Calculated properties

* CaBi2O6 (P4_2/mnm, #136), holes: HSE06 with spin–orbit coupling (PF/τ)_max (300 K) 5.9 ×10¹⁰ W/(m K² s), (PF/τ)_max (600 K) 14 ×10¹⁰ W/(m K² s), (PF/τ)_max (900 K) 19 ×10¹⁰ W/(m K² s)
* Cs3Mo2Br9 (P6_3/mmc, #194), at 300 K: r2SCAN+U+rVV10 cubic-to-harmonic force ratio in percent at classical thermal displacements 23, 4ph percentage of the scattering rate of heat-carrying modes 14, tunnelling contribution as a percentage of thermal conductivity 22
* Ba2CdAs2 (Cmc2_1, #36): r2SCAN and r2SCAN+rVV10 refractive index for light polarized along the a axis 3.106, nb 3.046, n (E ∥ c) 3.062
* La2OS2 (P2_1/c, #14), at 300 K: DFT-r2SCAN Λ_median of heat-carrying phonons 41 nm, median heat-carrier speed 2.4 km s⁻¹, median relaxation time of heat-carrying phonons 15 ps
* mullite-type LaMn2O5, at 600 K: r2SCAN+U a-axis lattice thermal conductivity of a single 100 nm grain 2.7 W m⁻¹ K⁻¹, b-axis lattice thermal conductivity of a single 100 nm grain 4.0 W m⁻¹ K⁻¹, lattice contribution to the thermal conductivity along c within one grain of size 100 nm 4.5 W m⁻¹ K⁻¹
* Na3BiO4 (P2/c): DFT-r2SCAN Na RMS displacement per axis at 0 K 0.065 Å, Bi RMS displacement per axis at 0 K 0.028 Å, O RMS displacement per axis at 0 K 0.057 Å
* copper(II) selenite (CuSeO3) (P2_1/c, #14): r2SCAN+rVV10 u_rms(Cu) along a at 298 K 0.097 Å, root-mean-square displacement of copper atoms along b at 298 K 0.092 Å, root-mean-square displacement of copper along the c axis at 298 K 0.085 Å, u_rms(Se) along a at 298 K 0.086 Å, root-mean-square displacement of selenium atoms along b at 298 K 0.081 Å, root-mean-square displacement of selenium along the c axis at 298 K 0.079 Å
* Ba2MnTe3 (Pnma, #62): r2SCAN+rVV10 coefficient of thermal expansion (CTE) in the a direction at 300 K 15.8 ppm/K, b-axis CTE at 300 K 14.6 ppm/K, linear thermal expansion coefficient along the c axis at 300 K 14.6 ppm/K
* Sr3TaAs3O (Pnma, #62): r2SCAN+rVV10 and r2SCAN frequency of the most intense IR-active phonon 673 cm^-1, intensity of the strongest infrared line 676 km/mol, total infrared absorption intensity 2492 km/mol, highest polar LO phonon frequency 694 cm^-1
* La3CuSnSe7 (P6_3, #173), electrons as charge carriers: r2SCAN with spin–orbit coupling Seebeck coefficient at 300 K and a carrier concentration of 1e+18 cm⁻³ -524 uV/K, Seebeck coefficient at 300 K and a carrier concentration of 1e+19 cm⁻³ -328 uV/K, Seebeck coefficient at 300 K and a carrier concentration of 1e+20 cm⁻³ -154 uV/K, Seebeck coefficient at 300 K and a carrier concentration of 1e+21 cm⁻³ -31 uV/K
* YNiSi (Pnma, #62), at 600 K: DFT-r2SCAN cubic-to-harmonic force ratio in percent at classical thermal displacements 23, 4ph percentage of the scattering rate of heat-carrying modes 16, tunnelling contribution as a percentage of thermal conductivity 11
* NaMo2(PO4)3 (C2, #5): r2SCAN+U highest phonon frequency ω_max 1241 cm^-1, highest zone-centre LO frequency 1241 cm^-1, average phonon wavenumber 478 cm^-1, equivalent Debye temperature for the first phonon frequency moment 917 K, width of the largest phonon bandgap 219 cm^-1, zero-point energy (ZPE) 88.9 meV per atom
* CrTa2O5N (Pmn2_1, #31): r2SCAN+U and HSE06 frequency of the most intense IR-active phonon 227 cm^-1, intensity of the strongest infrared line 3736 km/mol, total infrared absorption intensity 15220 km/mol, highest polar LO phonon frequency 872 cm^-1
* LiBa4CuO4(CO3)2 (I-42m, #121): DFT-r2SCAN (remark: signs depend on the cell's orientation) electronic EO coefficient r41^el -0.86 pm/V, electronic EO coefficient r63^el -0.77 pm/V
* CdZn4Se4S (Imm2), electrons: HSE06 with spin–orbit coupling Seebeck coefficient at 300 K and a carrier concentration of 1e+18 cm⁻³ -246 uV/K, Seebeck coefficient at 300 K and a carrier concentration of 1e+19 cm⁻³ -89 uV/K, Seebeck coefficient at 300 K and a carrier concentration of 1e+20 cm⁻³ -23 uV/K
* YMgInS4 (Imma), electrons: r2SCAN with spin–orbit coupling Seebeck coefficient at 900 K and a carrier concentration of 1e+18 cm⁻³ -450 uV/K, Seebeck coefficient at 900 K and a carrier concentration of 1e+19 cm⁻³ -258 uV/K, Seebeck coefficient at 900 K and a carrier concentration of 1e+20 cm⁻³ -102 uV/K
* monocalcium aluminate-II, Al 2p XPS peak, reference: aluminium, in space group 225: DFT-r2SCAN EB measured from E_VBM 71.06 eV, BE shift -1.64 eV, initial-state component of the XPS chemical shift -4.30 eV, final-state screening contribution to the chemical shift 2.66 eV
* CoMn(PO4)2 (P2_1/m, #11), at 300 K: r2SCAN+U cubic-to-harmonic force ratio in percent at classical thermal displacements 14, 4ph percentage of the scattering rate of heat-carrying modes 6, tunnelling contribution as a percentage of thermal conductivity 6
* τ-Ni20Al3B6: DFT-r2SCAN highest phonon frequency ω_max 585 cm^-1, average phonon wavenumber 289 cm^-1, equivalent Debye temperature for the first phonon frequency moment 554 K, width of the largest phonon bandgap 129 cm^-1, zero-point energy (ZPE) 53.7 meV per atom, cv at 298 K 0.459 J/(g K)
* ZnGa2TeSe3 (P1, #1), holes: r2SCAN with spin–orbit coupling Seebeck coefficient at 900 K and a carrier concentration of 1e+18 cm⁻³ 654 uV/K, Seebeck coefficient at 900 K and a carrier concentration of 1e+19 cm⁻³ 457 uV/K, Seebeck coefficient at 900 K and a carrier concentration of 1e+20 cm⁻³ 270 uV/K, Seebeck coefficient at 900 K and a carrier concentration of 1e+21 cm⁻³ 126 uV/K
* rhombohedral β-copper thiocyanate, holes: r2SCAN with spin–orbit coupling Seebeck coefficient at 300 K and a carrier concentration of 1e+18 cm⁻³ 550 uV/K, Seebeck coefficient at 300 K and a carrier concentration of 1e+19 cm⁻³ 354 uV/K, Seebeck coefficient at 300 K and a carrier concentration of 1e+20 cm⁻³ 175 uV/K, Seebeck coefficient at 300 K and a carrier concentration of 1e+21 cm⁻³ 50 uV/K
* MgTe2O5 (Pbcn, #60), at 300 K: DFT-r2SCAN upper cut-off frequency enclosing 50% of the integrated spectral thermal conductivity κ(ω) for 100 nm grains 54 cm^-1, upper cut-off frequency enclosing 90% of the integrated spectral thermal conductivity κ(ω) for 100 nm grains 233 cm^-1
* ordered ZnSe0.5S0.5 (P3m1, #156), electrons as charge carriers: HSE06 with spin–orbit coupling Seebeck coefficient at 600 K and a carrier concentration of 1e+18 cm⁻³ -364 uV/K, Seebeck coefficient at 600 K and a carrier concentration of 1e+19 cm⁻³ -178 uV/K, Seebeck coefficient at 600 K and a carrier concentration of 1e+20 cm⁻³ -55 uV/K
* silicon carbide (SiC) (P3m1, #156), holes: HSE06 with spin–orbit coupling Seebeck coefficient at 900 K and a carrier concentration of 1e+18 cm⁻³ 736 uV/K, Seebeck coefficient at 900 K and a carrier concentration of 1e+19 cm⁻³ 538 uV/K, Seebeck coefficient at 900 K and a carrier concentration of 1e+21 cm⁻³ 160 uV/K
* alpha-manganese tetrafluoride: r2SCAN+U per cent change in a-axis length for a unit-cell volume change of 1 per cent -0.04, percent c-axis strain at 1% volumetric strain 1.08
* yttrium dioxymonocyanamide (Y2O2(CN2)) (P-3m1, #164), at 300 K: DFT-r2SCAN upper cut-off frequency enclosing 50% of the integrated spectral thermal conductivity κ(ω) for 100 nm grains 118 cm^-1, upper cut-off frequency enclosing 90% of the integrated spectral thermal conductivity κ(ω) for 100 nm grains 210 cm^-1
* Ba2SiSe2S2 (P21/m), at 300 K: r2SCAN+rVV10 phonon frequency at which cumulative κ_lat reaches 50% of the total 30 cm^-1, phonon frequency at which cumulative κ_lat reaches 90% of the total 151 cm^-1
* La3Mg2Ag3In (Amm2, #38): DFT-r2SCAN ΔSC 0.29 meV, spread in the pairing gap Δ 30 %, London penetration depth λL 84 nm, superconducting coherence length 140 nm, γ (with electron-phonon mass enhancement) 33 mJ/(K² mol of formula units), N_↑(EF) + N_↓(EF) 0.95 per eV per atom
* Co3Fe(PO4)4 (Pm, #6): r2SCAN+U and HSE06 C44 57.1 GPa, C55 53.3 GPa, C66 47.8 GPa, C15 -1.9 GPa, C25 -0.6 GPa, C35 -3.7 GPa
* ZnP (P-1, #2): DFT-r2SCAN vibrational contribution to the free energy at 50 K 38 meV per atom, vibrational contribution to the free energy at 100 K 35 meV per atom, vibrational contribution to the free energy at 200 K 17 meV per atom, vibrational contribution to the free energy at 298 K -10 meV per atom, vibrational contribution to the free energy at 600 K -136 meV per atom, vibrational contribution to the free energy at 1000 K -361 meV per atom
* CsSmO2 (P6_3/mmc, #194): DFT-r2SCAN Cs-projected ⟨ωph⟩ 83 cm^-1, Sm-projected ⟨ωph⟩ 133 cm^-1, O-projected ⟨ωph⟩ 323 cm^-1
* NaNbSe2 (P6_3/mmc, #194), at 300 K: DFT-r2SCAN phonon frequency at which cumulative κ_lat reaches 50% of the total 90 cm^-1, phonon frequency at which cumulative κ_lat reaches 90% of the total 164 cm^-1